clean Ru(0001) surface, bis(ethylcyclopentadienyl)ruthenium adsorbed on a full inhibitor layer of aniline (bound by aniline → C6H6N* + ½ H2; 1.9 per nm²), 1.57 nm² cell by r2SCAN+rVV10 (remark: not checked against measurements) → molecular adsorption energy (negative if bound) -1.04 eV
OH-terminated amorphous HfO₂ (6.7 OH nm⁻²), tetrakis(ethylmethylamido)hafnium adsorbed on a full inhibitor layer of aniline (bound by aniline + OH* → C6H6N* + H2O; 4.2 per nm²), 1.19 nm² cell by r2SCAN+rVV10 (remark: not checked against measurements; crowded by its periodic images; one patch of a glass that a learned potential made) → molecular adsorption energy (negative if bound) -0.83 eV
clean TiN(100), bis(ethylcyclopentadienyl)ruthenium adsorbed on a full inhibitor layer of hexafluoroacetylacetone (enol) (bound by Hhfac → C5HO2F6* + ½ H2; 2.8 per nm²), 1.78 nm² cell by optB88-vdW//r2SCAN+rVV10 (remark: not checked against measurements; its electronic state is in doubt) → molecular adsorption energy (negative if bound) -0.85 eV
bare W(110), H2 adsorbed on a full inhibitor layer of bis(dimethylamino)dimethylsilane (bound by SiMe2(NMe2)2 → SiC4H12N* + C2H6N*; 1.3 per nm²), 1.48 nm² cell by RPBE//r2SCAN+rVV10 (remark: r2SCAN+rVV10 missed its lab check on layers' densities and losses) → molecular adsorption energy (negative if bound) 0.02 eV
amorphous SiO2 with 4.1 OH per nm², tetrakis(dimethylamido)hafnium adsorbed on a full inhibitor layer of CF3COOH (bound by CF3COOH + OH* → C2O2F3* + H2O; 3.4 per nm²), less one molecule per cell,, 1.45 nm² cell by r2SCAN+rVV10 (remark: not checked against measurements; one patch of a glass that a learned potential made; the slab has a lower form) → molecular adsorption energy (negative if bound) -0.70 eV
bare Cu(110), aniline adsorbed, 1.08 nm² cell by RPBE//r2SCAN+rVV10 (remark: not checked against measurements) → molecular adsorption energy (negative if bound) 0.38 eV
amorphous Si₃N₄ with 4.3 NH₂ and 4.3 NH per 100 Å² of surface, MoO2Br2 adsorbed on a full inhibitor layer of acetic acid (bound by AcOH + NH2* → C2H3O2* + NH3; 4.3 per nm²), less one molecule per cell,, 1.16 nm² cell by rev-vdW-DF2//r2SCAN+rVV10 (remark: not checked against measurements; one patch of a glass that a learned potential made; the slab has a lower form) → molecular adsorption energy (negative if bound) -1.07 eV
clean Mo(110) surface, H2 adsorbed on a full inhibitor layer of methoxytrimethylsilane (bound by SiMe3(OMe) → SiC4H11O* + ½ H2; 2.6 per nm²), 1.54 nm² cell by RPBE//r2SCAN+rVV10 (remark: r2SCAN+rVV10 missed its lab check on layers' densities and losses; the adsorbed molecule has a nearly broken bond) → molecular adsorption energy (negative if bound) -0.09 eV
OH-terminated amorphous Al₂O₃ (7.2 OH nm⁻²), bis(cyclopentadienyl)dihydridomolybdenum adsorbed on a full inhibitor layer of bis(dimethylamino)dimethylsilane (bound by SiMe2(NMe2)2 + H* → SiC4H12N* + C2H7N; 1.8 per nm²), 1.11 nm² cell by HSE06-D3(BJ)//r2SCAN+rVV10 (remark: not checked against measurements; one patch of a glass that a learned potential made; the slab has a lower form) → molecular adsorption energy (negative if bound) -0.64 eV
H-terminated Si(110) (one H per top-layer Si atom), SiH3Cl adsorbed, 1.25 nm² cell by ωB97M-V//r2SCAN+rVV10 (remark: not checked against measurements) → molecular adsorption energy (negative if bound) -0.27 eV